near-interface H interstitial in the m-ZrO₂(001)/a-SiO₂ stack, d = 6.8 Å from interface 2 into a-SiO₂, bonding: 1 O (q = +1), 1 Si (q = -1) by HSE06 hybrid DFT (remark: one site in one model; a metastable level; this method missed its lab check; includes rebonding) => vertical level above the valence band of monoclinic ZrO₂, charge -1 to 0 0.73 eV, E_relax after vertical transition (-1 → 0) 2.97 eV, mass-weighted structural difference between the equilibrium geometries in charge states 0 and -1 8.6 amu^½ Å